{"formula": "monoclinic Al2GaInN4", "sg": "Pm", "xc": "GGA-PBE", "min. Al–1NN distance [angstrom]": 1.854, "maximum distance from Al to its first-shell neighbors [angstrom]": 1.960}
{"formula": "Ga2Al2SiO8", "sg": "C2/m", "xc": "GGA-PBE", "min. Al–1NN distance [angstrom]": 1.872, "maximum distance from Al to its first-shell neighbors [angstrom]": 2.014}